Calculated properties

GaMgTeIBr [R3m] / r²SCAN+rVV10 / B0: 22 GPa